First-principles data

## zinc blende BN, O–C complex (O_N–C_B), charge +1, spin 1/2, about C3v symmetry, nucleus: B with 1 O at 1.53 Å and 3 N at 1.53 to 1.55 Å, 2.91 Å from the atom with the most spin, mean of 3 alike
r²SCAN on HSE06 geometries results
remark: in a test radical the isotropic part was over 25% off the all-electron value
isotropic ¹¹B hyperfine coupling a: -1.28 MHz
axial ¹¹B hyperfine coupling b (A∥ = a + 2b): 1.07 MHz